DFT results

amorphous In-Ga oxide (In:Ga = 1:2), O atom (bonded to 1 In and 2 Ga; 2.80 Å from the defect) at an O vacancy holding two H (charge 0; as two H on metals; the missing O was bonded to 3 Ga; nearest metals Ga at 1.9 Å, Ga at 2.3 Å, Ga at 2.4 Å, Ga at 2.9 Å and Ga at 3.0 Å)
functional: r²SCAN
remark: not checked against measurements; a learned potential made the glass; with the core hole its sign may differ
O 1s XPS binding energy shift (initial-state approximation) referenced to the mean of all O sites in the defect-free film: -0.08 eV
initial-state oxygen 1s core-electron binding energy minus that of the same atom without the defect: 0.08 eV

amorphous Ga-Zn-O with Ga:Zn = 1:5, O atom (bonded to 3 Zn; 2.80 Å from the defect) at an O vacancy holding two H (charge 0; as two H on metals; the missing O was bonded to 1 Ga and 3 Zn; nearest metals Zn at 1.6 Å, Ga at 2.0 Å, Zn at 2.2 Å, Zn at 2.3 Å and Ga at 3.3 Å)
functional: r²SCAN
remark: not checked against measurements; a learned potential made the glass; with the core hole its sign may differ
O 1s XPS binding energy shift (initial-state approximation) referenced to the mean of all O sites in the defect-free film: -0.30 eV
initial-state oxygen 1s core-electron binding energy minus that of the same atom without the defect: -0.11 eV

amorphous In-Ga-Zn oxide (In:Ga:Zn = 3:2:1), O atom (bonded to 2 In and 1 Ga; 2.89 Å from the defect) at an O vacancy with one H 2.0 Å away (charge -1; as H on metal; the missing O was bonded to 3 In and 1 Ga; the metals nearest to the vacant site are Ga at 1.8 Å, In at 1.8 Å, In at 2.2 Å, In at 2.4 Å and Ga at 3.8 Å)
functional: r²SCAN
remark: not checked against measurements; a learned potential made the glass; it may ionize in a larger cell; metals trap two of the electrons, and in HSE06 such forms are almost never as stable as charge +1; without the cell's charged background, about 0.2 eV higher per unit of positive charge; with the core hole its sign may differ
O 1s XPS binding energy shift (initial-state approximation) referenced to the mean of all O sites in the defect-free film: -0.07 eV
initial-state oxygen 1s core-electron binding energy minus that of the same atom without the defect: -0.01 eV

amorphous mixed oxide of indium, gallium and zinc in the atomic proportions 1:2:1, O atom (bonded to 1 In, 1 Ga and 1 Zn; 3.28 Å from the defect) at an O vacancy with one H 3.9 Å away (charge -1; as H on metal; the missing O was bonded to 1 In, 2 Ga and 1 Zn; the metals nearest to the vacant site are Ga at 1.8 Å, In at 2.0 Å, In at 2.2 Å, Zn at 2.5 Å and In at 3.2 Å)
functional: r²SCAN
remark: not checked against measurements; a learned potential made the glass; the structure isn't a minimum in HSE06; metals trap two of the electrons, and in HSE06 such forms are almost never as stable as charge +1; without the cell's charged background, about 0.2 eV higher per unit of positive charge; with the core hole its sign may differ
O 1s XPS binding energy shift (initial-state approximation) referenced to the mean of all O sites in the defect-free film: 0.04 eV
initial-state oxygen 1s core-electron binding energy minus that of the same atom without the defect: -0.12 eV